Calculated properties

Formula  Space group  Method  Er-5d N(E_F) per eV per Er atom  Ru-4d N(E_F) per eV per Ru atom  Ga-4s N(E_F) per eV per Ga atom  Ga-4p N(E_F) per eV per Ga atom
ErRuGa3  Pm-3m, cubic  r2SCAN  0.31  0.57  0.035  0.17